First-principles data

Calculations on the recoil ejection of H2O from the surface of α-cristobalite SiO2 (101) face, 4.9 single silanols per square nanometre, after adding 1.2 HF units per square nanometre (H2O given 0.8522 eV along the outward surface normal as one unit, without covalent bonds to the substrate, H 0.12 Å beneath the top atom, 1.63 nm² cell, T = 0 K, one MD run) with r2SCAN molecular dynamics (remark: may be off, as the trajectory didn't conserve energy well) yield a strongest force attracting the H2O species back towards the surface of 0.42 eV/Å, a H2O rise at max. force of 0.81 Å, a polar emission angle of H2O on clearing the surface of 15 deg, an in-plane centre-of-mass kinetic energy of the H2O group as it comes free of 0.01 eV, a rotation-vibration kinetic energy of the H2O fragment as it breaks free of the surface of 0.01 eV and a kinetic energy Ek of the slab as the H2O comes free of the surface of 0.02 eV.